{"formula": "gas-phase protolysis MoO2(acac)2 + HCl → MoO2(acac)Cl + Hacac", "case": "Hacac: acetylacetone (enol), acac: acetylacetonate", "xc": "ωB97X-D3(BJ)", "first reactant's reacting Mo–O bond length [Å]": 2.00, "Mayer bond order in reactant 1 of the Mo–O bond involved in the reaction": 0.95, "Hirshfeld atomic charge on molybdenum in reactant 1 [e]": 0.93, "length of the hydrogen–chlorine bond that reacts in the second reactant [Å]": 1.28, "Mayer bond order of the reacting H-Cl bond in the second reactant": 0.99}